## Mg2ZnBN3 [P63/mmc], -2.25% biaxial strain in the (0001) plane, other dimensions held
hybrid DFT (HSE06) results
me*: 0.29 m0

## Ga3Al3N5As [#25]
SevenNet-0 (machine-learned potential) results
remark: doubtful: it relaxed to a cell whose proportions differ from the given one's by over 8%
minimum optical phonon frequency ω_min at the Γ point (imaginary modes negative): 72.65 1/cm

## rock-salt TiC, -1% uniaxial strain along [110]
MEAM (force field) results
strain energy: 1.238 meV per atom
uniaxial stress (+ tensile, − compressive): -3.697 GPa

## Rh4PdNi [#38], on the lattice of Co4PdNi
DFT (r2SCAN) results
calculated Eg: 0.00 eV

## SiSSe [#14], +2% uniaxial strain along [001]
DFT (LDA) results
volume: 23.5 Å3/atom

## MnFe8Pt [#65]
DFT-PBEsol results
length of lattice vector a: 4.052 Å
b-axis length: 20.04 Å
lattice parameter c: 2.859 Å
density: 9.966 g/cc
average nearest-neighbor distance: 2.414 Å

## AlGaSSe2 [Cm], Cm order with 57% unlike pairs
PET-OMAD-S (machine-learned potential) results
volume: 23.5 Å3/atom

## Hg7S2Te5 [#160]
hybrid DFT (HSE06) results
calculated Eg: 0.00 eV